{"compound": "Sb2AsP9", "space_group": "#1", "method": "mTASK", "DOS within ~0.4 eV of E_F [states/eV per atom]": 0.134}
{"compound": "Ti3Nb2Pd", "space_group": "P4/mmm", "method": "vdW-DF3-opt2", "DOS within ~0.4 eV of E_F [states/eV per atom]": 1.260}
{"compound": "Ta2Nb3WC4", "space_group": "Pm", "method": "mBEEF", "DOS within ~0.4 eV of E_F [states/eV per atom]": 0.429}
{"compound": "InSb-IV", "space_group": "#63", "system": "+2.4% uniaxial strain along [100]", "method": "LDA", "DOS within ~0.4 eV of E_F [states/eV per atom]": 0.398}
{"compound": "AuBaO2", "space_group": "#12", "method": "PBEsol", "DOS within ~0.4 eV of E_F [states/eV per atom]": 1.075}
{"compound": "Ga2ZnHf", "space_group": "#12", "method": "r²SCAN+D3(BJ)-ATM", "DOS within ~0.4 eV of E_F [states/eV per atom]": 0.247}
{"compound": "ordered ZrTe0.75Se1.25", "space_group": "#8", "method": "optB88-vdW", "DOS within ~0.4 eV of E_F [states/eV per atom]": 0.214}
{"compound": "InZnAg2", "space_group": "#69", "method": "PBEsol", "DOS within ~0.4 eV of E_F [states/eV per atom]": 0.282}
{"compound": "Zr6ScGa2P3", "space_group": "C2/m", "method": "HISS", "DOS within ~0.4 eV of E_F [states/eV per atom]": 0.576}
{"compound": "TaInSe4", "space_group": "#13", "method": "MS-B86bl", "DOS within ~0.4 eV of E_F [states/eV per atom]": 0.179}
{"compound": "Co4LuY3C4", "space_group": "#121", "method": "PBEsol", "DOS within ~0.4 eV of E_F [states/eV per atom]": 0.671, "spin polarization P close to the Fermi level [%]": -21.06, "G_Hill [GPa]": 64.25, "Hill Young's modulus E_H [GPa]": 169.0, "highest phonon frequency at q = 0 for the cell used in the calculation [cm⁻¹]": 877.0, "largest on-site spin moment [μB]": 0.324}
{"compound": "LaPd2As2", "space_group": "Fmmm", "method": "PBEsol", "DOS within ~0.4 eV of E_F [states/eV per atom]": 0.357, "G_Hill [GPa]": 43.38, "Hill Young's modulus E_H [GPa]": 116.1, "highest phonon frequency at q = 0 for the cell used in the calculation [cm⁻¹]": 244.0, "isotropic Poisson ratio (VRH)": 0.338, "polycrystalline longitudinal sound velocity [km s⁻¹]": 4.497}
{"compound": "Ba2CoGe", "space_group": "Cm", "method": "BEEF-vdW", "DOS within ~0.4 eV of E_F [states/eV per atom]": 1.057, "spin polarization P close to the Fermi level [%]": -10.59}
{"compound": "ReB2", "space_group": "P63/mmc", "method": "OFR2", "DOS within ~0.4 eV of E_F [states/eV per atom]": 0.374}
{"compound": "Ti5NbC6", "space_group": "#164", "method": "PBEsol", "DOS within ~0.4 eV of E_F [states/eV per atom]": 0.222, "G_Hill [GPa]": 195.7, "Hill Young's modulus E_H [GPa]": 474.7, "elastic constant C11 [GPa]": 537.1, "elastic constant C12 [GPa]": 136.6, "elastic constant C13 [GPa]": 157.0}
{"compound": "Si4Ge3C", "space_group": "#8", "method": "r²SCAN+SOC", "DOS within ~0.4 eV of E_F [states/eV per atom]": 0.060}